According to rev-vdW-DF2 with spin-orbit coupling, 1L-WS2 on polar 1L-Ga2S3 (α-In2Se3 type) ((2×2)/(√3×√3)R30° supercell, polar layer strained to match, polarization pointing toward WS2 on its tetrahedral side) (remark: not checked against measurements) has a valence band maximum relative to the vacuum above (at 0.50 of the way from Γ to K in the supercell's folded zone) of -5.724 eV, a share of the valence band maximum on layer 1 from the bottom of 100 %, a share of the valence band maximum on layer 2 from the bottom of 0.00 %, a conduction band minimum relative to the vacuum above (at 0.89 of the way from M to K in the supercell's folded zone) of -4.133 eV, a share of the conduction band minimum on layer 1 from the bottom of 6 % and a share of the conduction band minimum on layer 2 from the bottom of 94 %.
At the LAK on r2SCAN geometries level, a Zn atom (bonded to 3 O and 1 H; to 4 O without the defect; 1.84 Å from the defect) (the lower in coupling of 2 such) at an O vacancy holding one H (charge +1; as H on metal; the missing O was bonded to 1 Ga and 3 Zn; nearest metals Zn at 1.7 Å, Zn at 1.9 Å, Zn at 2.2 Å, Ga at 2.9 Å and Zn at 2.9 Å) in amorphous InGaZnO_x (In/Ga/Zn molar ratio 1/3/6) (remark: such values missed their lab check; a learned potential made the glass) shows a quadrupole coupling C_Q of ⁶⁷Zn of -21.2 MHz.
According to HSE06 (relaxed in HSE06) + transition-state theory with r2SCAN prefactors, an O vacancy holding one H in amorphous InGaZnO4 (cooled at 270 K/ps) (mean over sites) (remark: a learned potential made the glass; not checked against measurements; in r2SCAN it would probably ionise first at some sites) has a log10 of the lowest-barrier hop's rate per second (charge +1, from H on metal to a hydroxyl, at 100 °C) of -3.3, a log10 of the lowest-barrier hop's rate per second (charge +1, from H on metal to a hydroxyl, at 250 °C) of 1.4 and a log10 of the lowest-barrier hop's rate per second (charge +1, from H on metal to a hydroxyl, at 400 °C) of 4.1.
At the PBEsol level, an N vacancy in a stack of orthorhombic Hf0.5Zr0.5O2 between TiN(111) electrodes with 5.6 more O per nm² (in the electrode, 3.5 Å from interface 1, coordinated by 6 Ti, 6.3×10¹³ cm⁻²) (remark: one site in one model; not checked against measurements) shows a formation energy at the electrode's Fermi level (against N2 molecules) of 2.80 eV.
At the HSE06 level, a vacancy–Si defect pair (V_O–Si_La) in hexagonal La2O3 (most stable configuration of each charge state) (remark: its two charges lie on unlike sites or axes; not checked against measurements) shows a transition level above valence band (+2/+1) of 4.03 eV, a pressure coefficient of the transition level's height above the valence band (+2/+1) of -2 meV/GPa and a pressure coefficient of the transition level's depth below the conduction band (+2/+1) of 8 meV/GPa.
According to a collision-limit estimate on PBE0-D3(BJ), the gas-phase reaction MoCl2(OH)3 → MoCl2(OH)2 + OH (remark: not checked against measurements) has a log10 of an upper bound on the high-pressure rate constant in s⁻¹ (200 °C) of -13.0, a log10 of an upper bound on the high-pressure rate constant in s⁻¹ (300 °C) of -7.5 and a log10 of an upper bound on the high-pressure rate constant in s⁻¹ (400 °C) of -3.7.
At the r2SCAN+rVV10 level, a Cl atom (bonded to Zr; accepting an H bond from O; one of 4 alike) of intact adsorbed ZrCl4 on hydroxylated α-Al2O3(0001), with 15.3 bridging OH per nm² (coverage 0.73 per nm²) shows a bond length Cl-Zr of 2.45 Å, a hydrogen-bond length from H to its acceptor (accepted from O) of 2.24 Å and a height above the adsorbate-free surface's top heavy atom of 2.7 Å.
According to r2SCAN, a Zn atom (bonded to 5 O; 3.33 Å from the defect) at interstitial H (charge -1; as H on metal; nearest metals Ga at 1.6 Å, Zn at 2.0 Å, In at 2.7 Å, Zn at 3.0 Å and Zn at 3.3 Å) in amorphous In-Ga-Zn oxide (In:Ga:Zn = 4:2:3) (remark: such values missed their lab check; a learned potential made the glass; usually not the lowest form at this charge) has a quadrupole coupling C_Q of ⁶⁷Zn of -22.5 MHz and a field-gradient asymmetry η of 0.45.
At the PBE0-D3(BJ)//ωB97X-D3(BJ) level, gaseous AuCl(PH3) (name: chloro(phosphine)gold) (remark: not checked against measurements; the ion may have a lower form) shows an adiabatic electron affinity of 0.36 eV and an anion vertical detachment energy of 1.48 eV.
At the DD-PBE0 level, hydrogen interstitial defect in amorphous In-Ga-Zn oxide of metal composition In:Ga:Zn = 2:3:1 (site average) (remark: a learned potential made the glass; not checked against measurements; in r2SCAN it would probably ionise first at some sites) shows a lowest single-hop barrier (charge -1, H moves among the metals) of 0.95 eV.
According to r2SCAN+rVV10, the reaction Hhfac → hfac* + H* (by O-H scission, with the H going to the surface's N; Hhfac = hexafluoroacetylacetone (enol)) on bare TiN(100) (1.16 nm² cell) (remark: not checked against measurements) has a reaction energy (from the separated reactants to the adsorbed products) of -2.98 eV.
According to harmonic transition-state theory on RPBE//rev-vdW-DF2, the elementary step SiIN(CH3)2* → N(CH3)2* + SiI* over the Si termination of hexagonal MoSi2(10-11) has a log10 of the forward rate constant in s⁻¹ (200 °C) of 9.7, a log10 of the forward rate constant in s⁻¹ (300 °C) of 10.4, a log10 of the forward rate constant in s⁻¹ (400 °C) of 10.8 and a log10 of the backward rate constant in s⁻¹ (300 °C, per site at unit coverages) of 7.1.
According to transition-state theory on r2SCAN+rVV10, the reaction Si-C + H2O → Si-OH + H-C of one molecule with one Si-C bond in hydrogenated amorphous silicon carbide (a-SiC:H, 42 at.% H, Si40C44H60 cell) (for one 1.92 Å bond picked to give a low-energy transition state, where C bonded to 4 Si (at 82°, 110° and 130° to the bond) is displaced from Si bonded to 1 H and 3 C) (remark: not checked against measurements; the glass is a bond-switching model; rough, as the saddle's unstable mode wasn't resolved; no tunnelling or back reaction) has a log10 of the prefactor in s⁻¹ (including the zero-point term, 900 °C) of 12.3.
According to r2SCAN+rVV10, the reaction Si2Cl6 → Si2Cl5* + Cl* on Cu (111), bare (0.88 nm² of surface per supercell) (remark: not checked against measurements) has a reaction energy (from the separated reactants to the adsorbed products, with the surface annealed) of -1.99 eV.
At the rev-vdW-DF2 level, the band of the antisymmetric Si-Cl stretch of Cl bonded to Si (2 modes per cell) at the reacting site after the step Si-H* + SiCl4 → Si-SiCl3* + HCl on Si(100)-(2×1):H with one H bonded to each Si of every dimer (computational cell 1.2 nm² in area) (remark: the product may have lower forms) shows a harmonic wavenumber (intensity-weighted mean) of 544 cm-1.
According to r2SCAN+rVV10, the reaction SiHCl* → SiCl* + H* (decomposition of an adsorbed fragment; the group's H moves to a surface Ge atom that is bonded to its site) bridging neighbouring atoms of two dimers in one row (Ge and Ge) on otherwise adsorbate-free Si(001)-(2×1) capped by one monolayer of Ge (slab model with a 2.36 nm² lateral cell) (remark: a state with two lone dangling bonds may have a lower, spin-polarized form) has a length of the new H-Ge bond in the product of 1.54 Å.
According to HSE06-D3(BJ)//r2SCAN+rVV10, the reaction O-H* + AlMe2(OiPr) → O-AlMe2* + iPrOH (AlMe2(OiPr) = isopropoxodimethylaluminium) on Cu2O(100) with 5.6 bridging OH per nm² (a model of copper's native oxide) (1.43 nm² cell) (remark: not checked against measurements) has a reaction energy (from the separated reactants to the adsorbed products) of -2.15 eV, a reaction energy (from the separated reactants to the separated products) of -0.86 eV and a desorption energy of the gaseous product of 1.29 eV.
At the optB88-vdW//r2SCAN+rVV10 level, TiCl4 adsorbed on Mo (110), bare (1.12 nm² of surface per supercell) (remark: not checked against measurements; the adsorbed molecule has a nearly broken bond) shows a molecular adsorption energy (negative if bound) of -3.56 eV.
At the r2SCAN + SOC + Boltzmann transport with a constant mean free path level, cuprostibite (Cu2Sb) (r2SCAN-optimized geometry) (remark: the same calculation in r2SCAN missed its lab check) shows an apparent carrier density from the size of the mean Hall coefficient at 295 K of 4.45 ×10²² cm⁻³ and a Hall mobility at 295 K per nm of mean free path of 1.16 cm²/(V s).
According to RPBE on rescaled r2SCAN geometries, a free-standing 0.55 nm diameter [100] nanowire of TiSi2 [Cmcm] (6 atoms per repeat, as Ti2Si4) (remark: this method missed its lab check on elements' work functions) has a work function of 3.69 eV.
At the HSE06 ΔSCF on r2SCAN+rVV10 geometries level, a C atom (in C6H6N; bonded to N and 2 C) of the adsorbed product of the step OH* + aniline → NHPh* + H2O on hydroxylated MgO(111) (13.1 bridging OH/nm²) (θ = 1.09 nm⁻²) (remark: not checked against measurements; the product may have lower forms) shows a core-level C 1s binding-energy shift (relative to C bonded to N and 2 C in gaseous aniline) of -2.89 eV.
At the r2SCAN+rVV10 level, the reaction Si-O + H2 → Si-H + H-O of one molecule with one Si-O bond in organosilicate glass (SiCOH) with one methyl group to three Si (modelled as Si30C10O55H30) (at one 1.6 Å bond picked as typical, with the attacked Si bonded to 4 O, and the leaving O to 2 Si at an angle of 164° to the bond, at the transition state) (remark: the glass is a bond-switching model) shows an imaginary wavenumber with the rest of the glass held still of 507 cm-1, a distance from the attacked Si to the leaving O of 1.82 Å, a distance from the attacked Si to the molecule's attacking H of 1.62 Å, a distance from the molecule's attacking H to the transferred H of 1.24 Å and a distance from the leaving O to the transferred H of 1.07 Å.
At the LAK on r2SCAN geometries level, Ge:P (Fd-3m, [P] = 3.4×10²⁰ cm⁻³, 0.781% of Ge sites) (periodic dopants in charge state q = 0, undoped lattice parameters from r2SCAN, w/o SOC, CB edge taken as Ec(L)) (remark: not checked against measurements) shows a shift of the valence band edge on doping (aligned at the host's cores) of -0.032 eV, a spectral weight kept by the valence band edge of 99 %, a share of the valence band edge on P of 0.5 %, a shift of the conduction band edge on doping (aligned at the host's cores) of -0.061 eV, a spectral weight kept by the conduction band edge of 95 % and a share of the conduction band edge on P of 2.0 %.
At the HSE06 level, Re on the Zr site in monoclinic ZrO2 (net spin moment: 1 μB for charge -4, 0 μB for charge -5) (remark: one charge is never the lowest (negative U); such energies were too low in their lab check) shows a vertical photoionization energy (electron release from charge -5) of 1.23 eV.